First-principles data

trigonal CdZnTe$_{2}$ (No. 156) was studied in PBEsol, where its G$_{VRH}$ equals 17.50 GPa, its aggregate Young's modulus Y (VRH) equals 46.43 GPa, its single-crystal elastic constant C11 equals 67.42 GPa, its single-crystal elastic constant C12 equals 33.87 GPa and its single-crystal elastic constant C13 equals 28.30 GPa.
Within PET-OMat-S+D3(BJ) (machine-learned potential), monoclinic PbCd$_{3}$Se$_{4}$ (No. 8) is found to have a G$_{VRH}$ of 9.69 GPa, an aggregate Young's modulus Y (VRH) of 26.37 GPa, a Poisson's ratio (Hill) of 0.361, a v$_{L}$ (polycrystal) of 2.679 km/s, a S-wave velocity of the polycrystalline material of 1.249 km/s and a θ$_{D}$^el of 136.7 K.
Within SevenNet-0 (machine-learned potential), trigonal YYbAl$_{2}$O$_{6}$ (No. 164) is found to have a G$_{VRH}$ of 51.44 GPa, an aggregate Young's modulus Y (VRH) of 138.0 GPa, a single-crystal elastic constant C11 of 187.8 GPa, a single-crystal elastic constant C12 of 105.3 GPa, a single-crystal elastic constant C13 of 122.5 GPa and a single-crystal elastic constant C33 of 248.8 GPa.
monoclinic Ni$_{4}$GeSi$_{3}$ (No. 6) was studied in PET-OMat-S (machine-learned potential), where its G$_{VRH}$ equals 59.04 GPa and its aggregate Young's modulus Y (VRH) equals 157.2 GPa.
Within PET-OMat-S (machine-learned potential), trigonal RuMo$_{5}$N$_{6}$ (No. 164) is found to have a G$_{VRH}$ of 179.2 GPa, an aggregate Young's modulus Y (VRH) of 454.8 GPa, a single-crystal elastic constant C11 of 473.8 GPa, a single-crystal elastic constant C12 of 211.5 GPa, a single-crystal elastic constant C13 of 234.9 GPa and a single-crystal elastic constant C33 of 699.8 GPa.
Within MACE-MPA-0 (machine-learned potential), hexagonal TiMo$_{2}$N$_{3}$ (No. 187) is found to have a G$_{VRH}$ of 174.7 GPa, an aggregate Young's modulus Y (VRH) of 451.9 GPa, a single-crystal elastic constant C11 of 582.7 GPa, a single-crystal elastic constant C12 of 232.1 GPa, a single-crystal elastic constant C13 of 235.6 GPa and a single-crystal elastic constant C33 of 716.8 GPa.
Within rVV10, monoclinic ZrSe$_{2}$ (zirconium(IV) selenide) (No. 14) is found to have a G$_{VRH}$ of 27.78 GPa, an aggregate Young's modulus Y (VRH) of 70.45 GPa, a Poisson's ratio (Hill) of 0.268, a v$_{L}$ (polycrystal) of 3.932 km/s and a S-wave velocity of the polycrystalline material of 2.215 km/s.
monoclinic HfSi$_{5}$Ge$_{6}$ (No. 5) was studied in SevenNet-l3i5 (machine-learned potential), where its G$_{VRH}$ equals 20.57 GPa, its aggregate Young's modulus Y (VRH) equals 56.44 GPa, its Poisson's ratio (Hill) equals 0.372, its v$_{L}$ (polycrystal) equals 4.684 km/s, its S-wave velocity of the polycrystalline material equals 2.116 km/s and its θ$_{D}$^el equals 250.8 K.
trigonal Nb$_{4}$BPSe$_{2}$ (No. 164) was studied in SevenNet-l3i5 (machine-learned potential) (remark: doubtful: it relaxed to a cell whose proportions differ from the given one's by over 8%), where its G$_{VRH}$ equals 40.41 GPa, its aggregate Young's modulus Y (VRH) equals 110.2 GPa, its single-crystal elastic constant C11 equals 171.2 GPa, its single-crystal elastic constant C12 equals 89.13 GPa, its single-crystal elastic constant C13 equals 129.0 GPa and its single-crystal elastic constant C33 equals 216.8 GPa.
monoclinic Zr$_{4}$Nb$_{2}$N$_{3}$ (No. 12) was studied in MACE-MPA-0 (machine-learned potential), where its G$_{VRH}$ equals 85.72 GPa, its aggregate Young's modulus Y (VRH) equals 225.3 GPa, its Poisson's ratio (Hill) equals 0.314, its v$_{L}$ (polycrystal) equals 6.628 km/s, its S-wave velocity of the polycrystalline material equals 3.450 km/s and its θ$_{D}$^el equals 464.1 K.
monoclinic HfZrTa$_{2}$Si$_{4}$ (No. 6) was studied in PET-OMat-S (machine-learned potential), where its G$_{VRH}$ equals 101.0 GPa and its aggregate Young's modulus Y (VRH) equals 251.6 GPa.
ZrVF6 (Fm-3m) was studied in r2SCAN, where its G$_{VRH}$ equals 34.72 GPa, its aggregate Young's modulus Y (VRH) equals 91.74 GPa, its single-crystal elastic constant C11 equals 224.4 GPa, its single-crystal elastic constant C12 equals 16.01 GPa, its single-crystal elastic constant C44 equals 12.98 GPa and its maximum atom-resolved spin moment equals 2.654 μ_B.